## H-transfer step from adsorbed CH2NHC to the Ir(111) surface, CH2NHC* → CHNHC* + H*
harmonic transition-state theory on rev-vdW-DF2 results
remark: this method missed its lab check on barriers
decadic logarithm of the forward rate coefficient in s⁻¹ at 200 °C: 6.7
decadic logarithm of the forward rate coefficient in s⁻¹ at 300 °C: 7.9
decadic logarithm of the forward rate coefficient in s⁻¹ at 400 °C: 8.7
log10 of the reverse rate constant in s⁻¹ at 300 °C, per site at unit coverages: 7.4

## reaction cyclo[C(CH(CH3)2)CHCH2C(CH3)CHCH]* → cymene* + H* on Ru(10-15), cymene: p-cymene
harmonic transition-state theory on RPBE//rev-vdW-DF2 results
decadic logarithm of the forward rate coefficient in s⁻¹ at 200 °C: 9.2
decadic logarithm of the forward rate coefficient in s⁻¹ at 300 °C: 9.9
decadic logarithm of the forward rate coefficient in s⁻¹ at 400 °C: 10.4
log10 of the reverse rate constant in s⁻¹ at 300 °C, per site at unit coverages: 5.6

## the reaction Al(N(CH3)2)3* + Co(tmeda)Cl2* → Al(N(CH3)2)3Cl* + Co(tmeda)Cl* on Al/Co-terminated CoAl(110), tmeda: tetramethylethylenediamine
harmonic transition-state theory on r2SCAN+rVV10//rev-vdW-DF2 results
remark: the same calculation in rev-vdW-DF2 missed its lab check on barriers; the energy of spin polarization is rev-vdW-DF2's; close to its periodic image, so may depend on the cell's size; may be too high, as its change with spin is borrowed; the barrier may be far too high, as the path may not begin at the reactant's lowest pose; no saddle, as the path falls straight to the products; the slab's lower magnetic state isn't used
log10 of the forward rate constant in s⁻¹ at 200 °C, per site at unit coverages: 3.9
log10 of the forward rate constant in s⁻¹ at 300 °C, per site at unit coverages: 5.0
log10 of the forward rate constant in s⁻¹ at 400 °C, per site at unit coverages: 5.9
log10 of the reverse rate constant in s⁻¹ at 300 °C, per site at unit coverages: 1.2

## dissociation of adsorbed Si2H6 into 2 adsorbed SiH3 on the Co/Si-terminated CoSi(100) surface
harmonic transition-state theory on rev-vdW-DF2 results
remark: this method missed its lab check on barriers; it probably has a faster way to split
decadic logarithm of the forward rate coefficient in s⁻¹ at 200 °C: 6.7
decadic logarithm of the forward rate coefficient in s⁻¹ at 300 °C: 7.7
decadic logarithm of the forward rate coefficient in s⁻¹ at 400 °C: 8.4
log10 of the reverse rate constant in s⁻¹ at 300 °C, per site at unit coverages: 6.0
log10 of the reactive sticking coefficient at 300 °C: 0.0

## Si-transfer step from adsorbed SiSiSi to the Mo(321) surface, SiSiSi* → Si2* + Si*
harmonic transition-state theory on r2SCAN+rVV10//rev-vdW-DF2 results
remark: the same calculation in rev-vdW-DF2 missed its lab check on barriers; an adsorbate's atoms are at most weakly bonded to each other
decadic logarithm of the forward rate coefficient in s⁻¹ at 200 °C: 7.7
decadic logarithm of the forward rate coefficient in s⁻¹ at 300 °C: 8.6
decadic logarithm of the forward rate coefficient in s⁻¹ at 400 °C: 9.2
log10 of the reverse rate constant in s⁻¹ at 300 °C, per site at unit coverages: 7.8

## surface reaction H2O(ads) + Cl(ads) → HCl(ads) + OH(ads) on Rh(111) bearing 6.0 preadsorbed Cl per nm², slab cell with a surface area of 1.01 nm²
harmonic transition-state theory on RPBE//rev-vdW-DF2 results
remark: the barrier may be too high, as the path starts above the reactants' lowest state
log10 of the forward rate constant in s⁻¹ at 200 °C, per site at unit coverages: 0.5
log10 of the forward rate constant in s⁻¹ at 300 °C, per site at unit coverages: 2.7
log10 of the forward rate constant in s⁻¹ at 400 °C, per site at unit coverages: 4.3
log10 of the reverse rate constant in s⁻¹ at 300 °C, per site at unit coverages: 13.1

## scission of SiF2I2* into SiFI2* and F* on the (011) face of PtSi terminated by Si (axes b < a < c)
harmonic transition-state theory on rev-vdW-DF2 results
remark: this method missed its lab check on barriers; a lower path, on which other bonds change too, may exist; further bonds break past the saddle
decadic logarithm of the forward rate coefficient in s⁻¹ at 200 °C: 6.3
decadic logarithm of the forward rate coefficient in s⁻¹ at 300 °C: 7.5
decadic logarithm of the forward rate coefficient in s⁻¹ at 400 °C: 8.3
log10 of the reverse rate constant in s⁻¹ at 300 °C, per site at unit coverages: -4.1
log10 of the reactive sticking coefficient at 300 °C: -5.8

## H-transfer step from adsorbed CHC to the Ni(111) surface, CHC* → C2* + H*
harmonic transition-state theory on optB88-vdW//rev-vdW-DF2 results
remark: the same calculation in rev-vdW-DF2 missed its lab check on barriers
decadic logarithm of the forward rate coefficient in s⁻¹ at 200 °C: 0.4
decadic logarithm of the forward rate coefficient in s⁻¹ at 300 °C: 2.6
decadic logarithm of the forward rate coefficient in s⁻¹ at 400 °C: 4.2
log10 of the reverse rate constant in s⁻¹ at 300 °C, per site at unit coverages: 6.6

## Mo(OH)* → Mo* + OH* on Si-terminated MoSi2(112) in its tetragonal structure
harmonic transition-state theory on rev-vdW-DF2 results
remark: this method missed its lab check on barriers; the saddle is mainly another motion than the bond's breaking
decadic logarithm of the forward rate coefficient in s⁻¹ at 200 °C: -1.1
decadic logarithm of the forward rate coefficient in s⁻¹ at 300 °C: 1.2
decadic logarithm of the forward rate coefficient in s⁻¹ at 400 °C: 2.9
log10 of the reverse rate constant in s⁻¹ at 300 °C, per site at unit coverages: 3.5

## the reaction Al(Me-amd)I2* → AlI2* + Me-amd* on Al/Sc-terminated Al3Sc(111), Me-amd: N,N'-dimethylacetamidinate
harmonic transition-state theory on optB88-vdW//rev-vdW-DF2 results
remark: the same calculation in rev-vdW-DF2 missed its lab check on barriers; an adsorbate has partly split; DFT didn't follow the whole path
decadic logarithm of the forward rate coefficient in s⁻¹ at 200 °C: 2.0
decadic logarithm of the forward rate coefficient in s⁻¹ at 300 °C: 3.6
decadic logarithm of the forward rate coefficient in s⁻¹ at 400 °C: 4.8

## SiH3SiH2(a) → SiH3(a) + SiH2(a) at the Si-terminated NiSi2(111) surface
harmonic transition-state theory on r2SCAN+rVV10//rev-vdW-DF2 results
remark: the same calculation in rev-vdW-DF2 missed its lab check on barriers
decadic logarithm of the forward rate coefficient in s⁻¹ at 200 °C: 4.4
decadic logarithm of the forward rate coefficient in s⁻¹ at 300 °C: 5.7
decadic logarithm of the forward rate coefficient in s⁻¹ at 400 °C: 6.7
log10 of the reverse rate constant in s⁻¹ at 300 °C, per site at unit coverages: 3.2

## the reaction BHN(C(CH3)(NCH(CH3)2))(CH(CH3)2)* → BN(C(CH3)(NCH(CH3)2))(CH(CH3)2)* + H* on Co(0001)
harmonic transition-state theory on RPBE//rev-vdW-DF2 results
decadic logarithm of the forward rate coefficient in s⁻¹ at 200 °C: 1.3
decadic logarithm of the forward rate coefficient in s⁻¹ at 300 °C: 3.2
decadic logarithm of the forward rate coefficient in s⁻¹ at 400 °C: 4.6
log10 of the reverse rate constant in s⁻¹ at 300 °C, per site at unit coverages: 0.1